Relaxed structures from a DFT study of Ni on Si's site at the Frank partial of vacancy type in Si (Fd-3m)

They can include metastable forms and reference structures, such as a clean host or a free molecule. Learned potentials proposed many of the starting structures, and made any amorphous part.

The defect in the dipole's cell (NiSi615, charge -1, net moment 1 μB), relaxed in r2SCAN:
616
Lattice="21.269 -20.057 -2.2998 19.0102 20.057 1.6686 0 0 15.3992" pbc="T T T"
Si 34.012 -6.033 -0.566
Si 34.001 -3.633 -0.572
Si 29.584 -3.108 -0.568
Si 36.243 -2.786 -0.596
Si 36.222 -0.391 -0.606
Si 31.833 -7.032 -0.525
Si 22.988 -13.385 -0.355
Si 23.022 -11.033 -0.36
Si 29.706 -10.594 -0.438
Si 25.251 -10.159 -0.389
Si 25.288 -7.799 -0.391
Si 20.735 -7.297 -0.353
Si 27.477 -6.792 -0.428
Si 27.513 -4.413 -0.416
Si 22.936 -4.218 -0.356
Si 18.606 -1.136 -0.367
Si 18.42 -17.28 -0.328
Si 20.696 -16.527 -0.338
Si 20.731 -14.176 -0.334
Si 16.174 -13.319 -0.296
Si 16.194 -10.957 -0.29
Si 18.476 -10.34 -0.324
Si 18.496 -8.021 -0.333
Si 14.016 -6.878 -0.29
Si 20.733 -4.99 -0.35
Si 14.035 -4.544 -0.327
Si 16.341 -4.167 -0.342
Si 22.779 -1.938 -0.294
Si 11.756 -9.712 -0.192
Si 11.726 -7.325 -0.161
Si 24.894 -1.122 -0.232
Si 7.353 -6.053 -0.081
Si 24.828 1.146 -0.15
Si 7.386 -3.636 -0.039
Si 9.656 -2.887 -0.044
Si 0.555 0.39 0.031
Si 27.096 1.409 0.001
Si 2.806 -0.383 0.05
Si 7.306 0.438 0.136
Si 9.543 -0.349 0.247
Si 30.438 0.464 1.21
Si 13.183 -1.366 1.277
Si 32.747 -0.426 1.307
Si 39.678 -0.381 1.312
Si 37.425 0.392 1.295
Si 30.687 -6.284 1.401
Si 30.651 -3.84 1.425
Si 32.839 -2.861 1.353
Si 15.462 -1.138 1.433
Si 30.58 2.963 1.354
Si 32.862 3.666 1.377
Si 32.91 6.082 1.415
Si 26.362 -13.257 1.543
Si 26.39 -10.881 1.532
Si 28.569 -9.877 1.492
Si 28.601 -7.488 1.494
Si 24.127 -7.138 1.544
Si 26.339 -3.867 1.543
Si 15.436 1.128 1.53
Si 28.551 7.359 1.486
Si 28.517 9.744 1.519
Si 21.849 -17.289 1.583
Si 24.109 -16.491 1.575
Si 17.307 -14.127 1.62
Si 24.134 -14.128 1.567
Si 19.585 -13.425 1.595
Si 19.618 -11.085 1.595
Si 21.873 -10.316 1.569
Si 15.107 -10.09 1.643
Si 21.899 -7.982 1.566
Si 15.106 -7.746 1.629
Si 17.396 -7.239 1.595
Si 17.421 -4.941 1.583
Si 24.14 -4.809 1.556
Si 19.641 -4.225 1.578
Si 12.963 -3.653 1.597
Si 19.625 -1.919 1.565
Si 26.197 -1.565 1.647
Si 21.771 -1.151 1.623
Si 17.546 1.948 1.604
Si 26.264 4.559 1.645
Si 26.266 6.896 1.613
Si 24.078 10.977 1.617
Si 24.089 13.34 1.628
Si 12.834 -10.639 1.716
Si 21.725 1.149 1.679
Si 17.36 4.226 1.679
Si 23.958 4.18 1.652
Si 12.771 4.421 1.742
Si 19.56 5.003 1.667
Si 19.546 7.31 1.676
Si 14.987 7.808 1.718
Si 21.786 8.036 1.653
Si 15.014 10.168 1.723
Si 21.796 10.355 1.651
Si 17.243 11.043 1.692
Si 17.268 13.396 1.693
Si 19.525 14.186 1.669
Si 19.55 16.537 1.679
Si 21.825 17.29 1.668
Si 8.409 -6.997 1.827
Si 10.654 -6.368 1.79
Si 10.659 -3.95 1.839
Si 23.873 1.907 1.774
Si 12.796 6.799 1.759
Si 10.551 10.613 1.783
Si 3.968 -3.553 1.916
Si 6.24 -2.803 1.904
Si 27.889 0.141 1.885
Si 10.689 3.145 1.937
Si 6.223 3.66 1.94
Si 6.234 6.055 1.916
Si 8.413 7.057 1.884
Si 6.187 -0.389 2.034
Si 3.947 0.406 1.986
Si 3.986 2.799 1.95
Si 10.564 0.679 2.229
Ni 29.678 -0.706 2.983
Si 12.607 -0.118 3.144
Si 36.254 -2.789 3.242
Si 36.276 -0.395 3.2
Si 34.027 0.394 3.171
Si 31.841 -7.049 3.308
Si 34.018 -6.043 3.275
Si 34.017 -3.646 3.258
Si 34.003 2.814 3.284
Si 36.276 3.563 3.27
Si 29.639 3.999 3.349
Si 29.707 -10.596 3.411
Si 27.462 -6.804 3.431
Si 29.503 -3.021 3.359
Si 16.461 -1.899 3.378
Si 14.225 1.584 3.449
Si 29.623 6.406 3.389
Si 31.866 7.032 3.356
Si 18.422 -17.28 3.518
Si 20.697 -16.528 3.51
Si 20.731 -14.177 3.515
Si 22.987 -13.388 3.495
Si 23.02 -11.037 3.49
Si 18.478 -10.337 3.525
Si 25.247 -10.167 3.463
Si 18.499 -8.018 3.516
Si 25.282 -7.811 3.465
Si 20.74 -7.293 3.495
Si 20.74 -4.985 3.498
Si 14.035 -4.545 3.523
Si 27.532 -4.438 3.455
Si 16.341 -4.168 3.507
Si 22.945 -4.213 3.487
Si 22.827 -1.928 3.529
Si 18.605 -1.137 3.478
Si 18.556 1.163 3.531
Si 25.178 7.768 3.54
Si 25.17 10.114 3.533
Si 27.442 10.673 3.462
Si 16.178 -13.319 3.554
Si 16.197 -10.957 3.56
Si 14.016 -6.879 3.56
Si 24.959 -1.123 3.567
Si 20.701 1.932 3.589
Si 27.348 3.644 3.564
Si 13.972 3.869 3.642
Si 20.659 4.238 3.586
Si 16.162 4.82 3.614
Si 22.877 4.956 3.575
Si 16.155 7.147 3.634
Si 22.889 7.255 3.573
Si 18.382 7.994 3.606
Si 18.396 10.327 3.61
Si 20.651 11.097 3.582
Si 13.891 13.268 3.648
Si 20.674 13.436 3.588
Si 16.12 14.138 3.621
Si 22.952 14.14 3.562
Si 16.134 16.502 3.619
Si 18.395 17.298 3.606
Si 11.756 -9.712 3.659
Si 11.726 -7.325 3.69
Si 24.964 1.14 3.673
Si 11.66 7.495 3.696
Si 11.692 9.885 3.695
Si 13.871 10.89 3.653
Si 7.353 -6.053 3.768
Si 7.386 -3.635 3.811
Si 9.656 -2.887 3.806
Si 27.277 1.32 3.822
Si 9.554 6.324 3.807
Si 2.805 -0.382 3.899
Si 0.554 0.39 3.876
Si 7.36 2.875 3.869
Si 9.543 3.892 3.856
Si 7.306 0.439 3.985
Si 9.543 -0.348 4.096
Si 30.723 0.307 4.814
Si 13.182 -1.366 5.126
Si 32.952 -0.439 5.085
Si 37.427 0.391 5.138
Si 30.702 -3.927 5.175
Si 32.879 -2.876 5.181
Si 39.68 -0.38 5.161
Si 30.619 2.863 5.216
Si 32.869 3.656 5.224
Si 28.571 -9.884 5.345
Si 28.609 -7.499 5.339
Si 30.718 -6.336 5.251
Si 15.461 -1.137 5.281
Si 32.917 6.074 5.261
Si 28.554 7.357 5.336
Si 21.85 -17.289 5.433
Si 24.109 -16.492 5.425
Si 24.134 -14.129 5.417
Si 19.587 -13.425 5.445
Si 26.363 -13.259 5.394
Si 19.617 -11.085 5.446
Si 26.391 -10.884 5.382
Si 21.871 -10.318 5.42
Si 21.893 -7.985 5.418
Si 17.396 -7.239 5.444
Si 24.118 -7.142 5.395
Si 17.422 -4.941 5.432
Si 24.123 -4.815 5.411
Si 19.642 -4.224 5.424
Si 26.312 -3.878 5.383
Si 12.963 -3.653 5.446
Si 19.641 -1.918 5.4
Si 21.793 -1.153 5.449
Si 15.436 1.128 5.378
Si 17.545 1.948 5.449
Si 28.518 9.743 5.37
Si 17.311 -14.126 5.47
Si 15.105 -10.093 5.492
Si 15.106 -7.748 5.479
Si 26.107 -1.584 5.534
Si 21.755 1.148 5.501
Si 17.36 4.227 5.527
Si 23.961 4.174 5.493
Si 26.264 4.551 5.478
Si 19.561 5.003 5.513
Si 26.27 6.89 5.453
Si 19.546 7.31 5.525
Si 21.785 8.036 5.5
Si 21.796 10.355 5.5
Si 17.242 11.043 5.541
Si 24.077 10.977 5.465
Si 24.088 13.34 5.477
Si 17.268 13.396 5.541
Si 19.525 14.186 5.518
Si 19.55 16.537 5.526
Si 21.825 17.29 5.516
Si 12.832 -10.646 5.565
Si 10.653 -6.368 5.64
Si 23.914 1.897 5.573
Si 12.771 4.421 5.592
Si 12.795 6.8 5.608
Si 14.986 7.808 5.567
Si 15.013 10.168 5.572
Si 10.555 10.603 5.626
Si 8.408 -6.997 5.677
Si 10.658 -3.949 5.689
Si 8.412 7.056 5.733
Si 3.967 -3.552 5.765
Si 6.239 -2.802 5.753
Si 27.742 0.102 5.846
Si 3.947 0.406 5.836
Si 3.986 2.799 5.8
Si 10.688 3.145 5.787
Si 6.223 3.659 5.79
Si 6.234 6.054 5.765
Si 6.187 -0.389 5.884
Si 10.563 0.678 6.08
Si 29.776 -0.681 6.761
Si 12.607 -0.118 6.994
Si 34.074 0.401 7.021
Si 34.027 -6.049 7.129
Si 34.03 -3.653 7.101
Si 29.598 -3.142 7.098
Si 36.265 -2.79 7.093
Si 36.307 -0.396 7.063
Si 34.019 2.817 7.129
Si 36.288 3.566 7.12
Si 31.856 -7.066 7.166
Si 16.469 -1.898 7.221
Si 29.628 3.97 7.166
Si 29.62 6.39 7.234
Si 31.863 7.022 7.201
Si 22.99 -13.385 7.345
Si 23.023 -11.033 7.34
Si 29.709 -10.601 7.263
Si 25.251 -10.16 7.312
Si 25.287 -7.801 7.312
Si 20.732 -7.298 7.346
Si 27.477 -6.795 7.273
Si 20.727 -4.991 7.35
Si 27.512 -4.416 7.289
Si 22.927 -4.217 7.34
Si 18.616 -1.137 7.316
Si 14.226 1.584 7.298
Si 27.441 10.672 7.311
Si 18.428 -17.278 7.371
Si 20.702 -16.526 7.362
Si 20.734 -14.175 7.366
Si 16.177 -13.323 7.403
Si 16.193 -10.96 7.41
Si 18.475 -10.342 7.375
Si 18.493 -8.023 7.367
Si 14.016 -6.879 7.409
Si 14.036 -4.544 7.372
Si 16.343 -4.167 7.355
Si 22.769 -1.936 7.394
Si 24.879 -1.117 7.444
Si 18.57 1.164 7.368
Si 20.719 1.93 7.417
Si 27.327 3.669 7.412
Si 20.658 4.237 7.431
Si 22.876 4.952 7.417
Si 22.889 7.252 7.417
Si 25.178 7.765 7.383
Si 25.17 10.112 7.379
Si 20.65 11.097 7.431
Si 20.673 13.437 7.437
Si 22.951 14.141 7.411
Si 11.756 -9.714 7.507
Si 11.726 -7.326 7.539
Si 13.973 3.869 7.491
Si 16.162 4.82 7.463
Si 16.155 7.147 7.483
Si 11.66 7.494 7.547
Si 18.382 7.994 7.455
Si 11.693 9.885 7.545
Si 18.396 10.327 7.46
Si 13.872 10.888 7.504
Si 13.893 13.266 7.495
Si 16.121 14.138 7.47
Si 16.138 16.502 7.464
Si 18.398 17.299 7.455
Si 7.351 -6.052 7.617
Si 24.859 1.149 7.55
Si 7.384 -3.634 7.661
Si 9.655 -2.886 7.655
Si 2.805 -0.382 7.749
Si 0.555 0.39 7.727
Si 27.138 1.373 7.699
Si 7.359 2.875 7.719
Si 9.543 3.892 7.706
Si 9.554 6.323 7.657
Si 7.303 0.438 7.837
Si 9.542 -0.348 7.948
Si 30.731 0.356 8.772
Si 32.962 -0.425 8.921
Si 30.723 -3.884 9.038
Si 32.903 -2.864 9.027
Si 13.19 -1.366 8.974
Si 39.691 -0.381 9.018
Si 37.446 0.394 8.999
Si 30.714 -6.317 9.086
Si 15.47 -1.137 9.127
Si 30.611 2.901 9.059
Si 32.878 3.653 9.07
Si 32.913 6.073 9.11
Si 26.362 -13.258 9.244
Si 26.392 -10.881 9.232
Si 28.572 -9.88 9.193
Si 28.609 -7.49 9.187
Si 24.12 -7.138 9.242
Si 26.31 -3.862 9.231
Si 15.443 1.128 9.222
Si 28.551 7.354 9.18
Si 28.517 9.741 9.217
Si 21.848 -17.289 9.287
Si 24.109 -16.492 9.277
Si 17.31 -14.125 9.32
Si 24.134 -14.128 9.268
Si 19.587 -13.424 9.295
Si 19.617 -11.085 9.295
Si 21.871 -10.316 9.269
Si 15.103 -10.095 9.342
Si 21.893 -7.984 9.267
Si 15.103 -7.75 9.329
Si 17.392 -7.242 9.294
Si 17.416 -4.943 9.283
Si 24.121 -4.81 9.256
Si 19.634 -4.226 9.277
Si 12.965 -3.652 9.296
Si 19.614 -1.92 9.259
Si 21.756 -1.15 9.313
Si 17.554 1.947 9.29
Si 23.947 4.185 9.347
Si 26.251 4.566 9.329
Si 26.263 6.901 9.305
Si 21.785 8.035 9.347
Si 21.795 10.355 9.348
Si 24.076 10.978 9.312
Si 24.087 13.341 9.326
Si 12.83 -10.647 9.414
Si 26.071 -1.572 9.385
Si 21.705 1.15 9.365
Si 17.36 4.225 9.375
Si 12.772 4.421 9.442
Si 19.56 5.001 9.361
Si 19.546 7.309 9.373
Si 14.987 7.807 9.418
Si 15.015 10.168 9.422
Si 17.243 11.042 9.391
Si 17.269 13.396 9.391
Si 19.525 14.186 9.368
Si 19.551 16.537 9.376
Si 21.825 17.29 9.367
Si 8.408 -6.994 9.524
Si 10.654 -6.367 9.488
Si 10.659 -3.948 9.537
Si 23.847 1.914 9.45
Si 12.796 6.8 9.459
Si 10.562 10.591 9.485
Si 3.966 -3.553 9.617
Si 6.238 -2.803 9.604
Si 10.69 3.145 9.637
Si 6.222 3.658 9.641
Si 6.234 6.052 9.616
Si 8.413 7.052 9.585
Si 6.182 -0.389 9.736
Si 27.687 0.132 9.693
Si 3.94 0.405 9.69
Si 3.984 2.798 9.651
Si 10.568 0.678 9.929
Si 29.71 -0.667 10.643
Si 12.614 -0.117 10.841
Si 36.267 -2.787 10.944
Si 36.301 -0.392 10.913
Si 34.067 0.406 10.876
Si 31.849 -7.045 11.013
Si 34.026 -6.042 10.978
Si 34.032 -3.646 10.958
Si 29.584 -3.134 10.957
Si 34.017 2.821 10.984
Si 36.288 3.567 10.971
Si 29.615 3.975 11.024
Si 29.709 -10.596 11.111
Si 27.475 -6.793 11.122
Si 27.505 -4.414 11.135
Si 16.462 -1.899 11.078
Si 14.235 1.584 11.145
Si 29.616 6.395 11.081
Si 31.86 7.021 11.051
Si 18.418 -17.28 11.226
Si 20.696 -16.528 11.214
Si 20.73 -14.177 11.217
Si 22.988 -13.386 11.195
Si 23.022 -11.033 11.19
Si 18.474 -10.342 11.225
Si 25.251 -10.16 11.161
Si 18.493 -8.023 11.216
Si 25.285 -7.8 11.16
Si 20.732 -7.299 11.196
Si 20.727 -4.992 11.199
Si 14.034 -4.545 11.223
Si 16.34 -4.168 11.207
Si 22.927 -4.217 11.189
Si 22.752 -1.937 11.247
Si 18.606 -1.137 11.179
Si 18.547 1.164 11.226
Si 25.172 7.775 11.233
Si 25.167 10.119 11.229
Si 27.44 10.677 11.157
Si 16.175 -13.323 11.253
Si 16.193 -10.96 11.26
Si 14.015 -6.879 11.259
Si 24.857 -1.113 11.3
Si 20.689 1.933 11.282
Si 27.312 3.679 11.258
Si 13.974 3.868 11.341
Si 20.651 4.24 11.284
Si 16.164 4.819 11.313
Si 22.867 4.959 11.272
Si 16.156 7.147 11.334
Si 22.884 7.258 11.27
Si 18.383 7.993 11.305
Si 18.396 10.327 11.311
Si 20.651 11.096 11.281
Si 13.898 13.264 11.35
Si 20.672 13.436 11.288
Si 16.125 14.137 11.322
Si 22.951 14.14 11.262
Si 16.142 16.501 11.317
Si 18.401 17.299 11.307
Si 11.755 -9.713 11.356
Si 11.725 -7.325 11.388
Si 24.828 1.153 11.401
Si 11.663 7.49 11.401
Si 11.698 9.879 11.402
Si 13.875 10.887 11.356
Si 7.353 -6.053 11.468
Si 7.385 -3.635 11.51
Si 9.656 -2.886 11.505
Si 9.555 6.321 11.508
Si 2.798 -0.382 11.607
Si 0.544 0.39 11.591
Si 27.103 1.388 11.556
Si 7.36 2.874 11.569
Si 9.544 3.89 11.556
Si 7.306 0.438 11.685
Si 9.544 -0.348 11.795
Si 30.705 0.377 12.628
Si 13.185 -1.365 12.826
Si 32.933 -0.416 12.772
Si 30.708 -6.305 12.94
Si 30.713 -3.868 12.905
Si 32.893 -2.855 12.879
Si 39.66 -0.379 12.881
Si 37.396 0.392 12.873
Si 30.604 2.916 12.914
Si 32.873 3.657 12.923
Si 28.572 -9.878 13.041
Si 28.609 -7.488 13.036
Si 15.463 -1.137 12.982
Si 32.911 6.076 12.962
Si 28.545 7.366 13.025
Si 21.849 -17.289 13.135
Si 24.109 -16.491 13.125
Si 24.134 -14.127 13.117
Si 19.583 -13.427 13.145
Si 26.363 -13.256 13.092
Si 19.616 -11.086 13.145
Si 26.392 -10.88 13.08
Si 21.87 -10.317 13.119
Si 21.893 -7.984 13.116
Si 17.394 -7.24 13.145
Si 24.12 -7.137 13.092
Si 17.418 -4.942 13.133
Si 24.123 -4.809 13.104
Si 19.637 -4.226 13.128
Si 26.312 -3.857 13.083
Si 12.964 -3.652 13.146
Si 19.62 -1.92 13.116
Si 15.439 1.128 13.08
Si 28.515 9.749 13.063
Si 17.303 -14.129 13.172
Si 15.104 -10.092 13.192
Si 15.104 -7.748 13.178
Si 26.066 -1.566 13.227
Si 21.765 -1.151 13.177
Si 21.697 1.15 13.219
Si 17.548 1.948 13.153
Si 17.359 4.226 13.229
Si 23.942 4.187 13.198
Si 26.242 4.579 13.177
Si 19.56 5.003 13.216
Si 26.258 6.911 13.152
Si 19.546 7.31 13.226
Si 21.785 8.036 13.202
Si 21.795 10.356 13.2
Si 17.243 11.043 13.243
Si 24.077 10.977 13.166
Si 24.088 13.34 13.177
Si 17.267 13.397 13.245
Si 19.524 14.186 13.221
Si 19.548 16.538 13.231
Si 21.823 17.29 13.22
Si 12.831 -10.643 13.264
Si 10.654 -6.368 13.339
Si 23.836 1.915 13.309
Si 12.773 4.419 13.293
Si 12.798 6.798 13.312
Si 14.988 7.808 13.269
Si 15.015 10.169 13.276
Si 10.558 10.605 13.33
Si 8.409 -6.996 13.376
Si 10.659 -3.949 13.388
Si 8.414 7.056 13.434
Si 3.968 -3.553 13.467
Si 6.24 -2.803 13.454
Si 27.671 0.145 13.533
Si 3.949 0.406 13.538
Si 3.987 2.799 13.501
Si 10.69 3.144 13.487
Si 6.223 3.659 13.491
Si 6.235 6.054 13.466
Si 6.188 -0.39 13.584
Si 10.564 0.678 13.779
Si 29.692 -0.625 14.506
Si 12.608 -0.118 14.693
Si 33.944 0.396 14.787
Si 33.996 2.817 14.843
Si 36.274 3.561 14.824
Si 16.461 -1.898 14.929
Si 29.605 4.011 14.867
Si 29.61 6.417 14.924
Si 31.859 7.027 14.902
Si 14.227 1.583 14.999
Si 27.441 10.673 15.011
Si 18.556 1.164 15.084
Si 20.701 1.933 15.145
Si 27.307 3.694 15.097
Si 20.656 4.239 15.137
Si 22.873 4.957 15.13
Si 22.888 7.256 15.123
Si 25.177 7.768 15.092
Si 25.169 10.114 15.083
Si 20.651 11.097 15.132
Si 20.674 13.436 15.138
Si 22.952 14.14 15.112
Si 13.974 3.867 15.192
Si 16.163 4.819 15.165
Si 16.156 7.146 15.184
Si 11.66 7.498 15.249
Si 18.383 7.994 15.157
Si 18.397 10.327 15.161
Si 13.871 10.893 15.207
Si 13.889 13.272 15.205
Si 16.118 14.141 15.175
Si 16.131 16.506 15.176
Si 18.392 17.299 15.161
Si 11.691 9.891 15.251
Si 7.361 2.875 15.418
Si 9.543 3.892 15.405
Si 9.555 6.324 15.357
